Calculated properties

[HSEsol] monoclinic Ge1 N4 Sn1 Zn2 (Pc), neutral nitrogen-site vacancy (VN) (site 4 of 4), 32-atom cell (remark: doubtful): total magnetic moment per cell = 1 μB
[r²SCAN] theta-alumina (C2/m), aluminum-site zinc (ZnAl) (4-fold site), 1 in 16: total magnetic moment per cell = 1 μB, maximum local spin moment = 0.184 μB
[WC] MnSe (R-3m), Ga substituting for Mn, 1 in 14: total magnetic moment per cell = 4 μB, maximum local spin moment = 4.182 μB
[r²SCAN] lithium fluoride, lithium-site cadmium (CdLi), 1 in 16: total magnetic moment per cell = 1 μB, maximum local spin moment = 0.258 μB